trigonal Cd₂HgZn₃S₆ (P3m1, trigonal) by PET-MAD-S 1.6+D3(BJ) (machine-learned potential) → lowest optical phonon at the zone centre (negative if imaginary) 20.39 cm⁻¹
Mo3Ag (Immm) by DFT-LDA → density of states within about 0.2 eV of the Fermi level 0.761 states/eV per atom, mean Fermi velocity 4.057 10⁵ m/s
orthorhombic Sc₂HfP₂ (Immm, orthorhombic) by HSE → bulk modulus 90 GPa
WMo2Se2Te4 (P-6m2), -3% biaxial strain in the (0001) plane by HSE → calculated band gap 1.02 eV
L10 AgPd, 1 + 1 superlattice by AM05 → volume 15.5 Å³/atom
trigonal TaNb₃C₂As₂ (P3m1, trigonal) by HSE → density of states within about 0.2 eV of the Fermi level 0.278 states/eV per atom
orthorhombic Ti₈PbGe₃ (Imm2, orthorhombic), at 7.5 GPa by r²SCAN → longest distance from Ge to its first shell of neighbours 2.940 Å, change in volume -4.958 %
trigonal Cu₂Al₃ (P-3m1, trigonal), +3.6% shear strain between [11-20] and [0001] by EAM (force field) → energy relative to the unstrained cell 5.683 meV/atom, shear stress 3.569 GPa